{"compound": "CGeSn2", "space_group": "P-4m2", "system": "at p = 6 GPa", "method": "PET-OMat-S (machine-learned potential)", "lowest zone-centre optic mode frequency (negative when imaginary) [cm^-1]": 64.33}
{"compound": "yttrium orthoferrite (YFeO3)", "space_group": "Pm-3m", "method": "PET-OMat-S (machine-learned potential)", "lowest zone-centre optic mode frequency (negative when imaginary) [cm^-1]": -178.8}